DFT results

DFT-r2SCAN predicts that MgMn5SSe5 (Cm) (remark: not the ground state) has a heat of formation of -1.00 eV atom⁻¹.
PET-OMAD-S (machine-learned potential) predicts that rhombohedral B2PN (#160) has a C44 of 177.0 GPa, a Hill-averaged Poisson ratio of 0.185, a H_V (empirical estimate) of 26.31 GPa, a longitudinal acoustic velocity (polycrystalline average) of 11.89 km/s, a shear sound speed (polycrystalline) of 7.393 km/s and an elastic-constant Debye temperature T_D of 1181 K.